Calculations on a near-interface V_As plus H for Al<sub>2</sub>O<sub>3</sub> on As-terminated In<sub>0.5</sub>Ga<sub>0.5</sub>As(001) (1.1 Å inside the In<sub>0.5</sub>Ga<sub>0.5</sub>As from interface 1, where its top As-terminated (001) surface meets Al<sub>2</sub>O<sub>3</sub>) with r2SCAN (remark: one site in one model; not checked against measurements) yield a binding energy (positive if bound) relative to interstitial H 9.1 Å into the In0.5Ga0.5As (Fermi level at the VBM of In0.5Ga0.5As) of 1.43 eV, a binding energy (positive if bound) relative to interstitial H 9.1 Å into the In0.5Ga0.5As (Fermi level at mid-gap of In0.5Ga0.5As) of 1.43 eV and a binding energy (positive if bound) relative to interstitial H 9.1 Å into the In0.5Ga0.5As (Fermi level at the CBM of In0.5Ga0.5As) of 1.43 eV.